orthorhombic intermetallic CoFe(100) in Cmmm, film 6.9 angstroms in thickness by PBE => magnetization M 2.3 μ_B/atom
Fe4Ni, (100) film, about 12 Å thick ({211} on the underlying cubic axes), with Mn for the outermost Fe by PBEsol => magnetization M 1.9 μ_B/atom
monoclinic Br2 H4 Mn1 O2 in C2/m by LDA (remark: not the ground state) => magnetization M 0.6 μ_B/atom
Fe3Co2 in R-3m, (0001) surface, 12.3 Å film by PBE => magnetization M 2.3 μ_B/atom